Simulation summary

Calculations on Nb3V4Pd [Im-3m] (wavelength: 633, thickness: 10) with r2SCAN meta-GGA yield a minimum plasma energy over polarizations of 5.46 eV, a reflectance at 633 nm of 67 %, a plasmonic quality factor −ε_1/ε_2 at 633 nm of 0.47, a CIE L* of 84, a colour coordinate a* of -2 and a colour coordinate b* of 7.
With DFT (PBEsol), we obtain for SrPd3B2 [P6/mmm] (wavelength: 532, thickness: 10) a minimum plasma energy over polarizations of 3.13 eV, a reflectance at 532 nm of 56 %, a plasmonic quality factor −ε_1/ε_2 at 532 nm of 0.46, a CIE L* of 80, a colour coordinate a* of -3 and a colour coordinate b* of 9.
With r2SCAN meta-GGA, we obtain for MgAuAl [F-43m] a minimum plasma energy over polarizations of 7.79 eV, a planar-surface α_s of 19 %, a plasmonic quality factor −ε_1/ε_2 at 633 nm of 3.39, a reflectance at 633 nm of 88 %, a visible light transmittance of a film 10 nm thick of 51 % and a reflectance difference between polarizations at 633 nm of 0 points.
Calculations on K2Ag3BH4 [P-3] with r2SCAN+rVV10 yield a minimum plasma energy over polarizations of 0.07 eV, a planar-surface α_s of 33 %, a plasmonic quality factor −ε_1/ε_2 at 633 nm of 0.56, a reflectance at 633 nm of 71 %, a visible light transmittance of a film 10 nm thick of 79 % and a reflectance difference between polarizations at 633 nm of 60 points.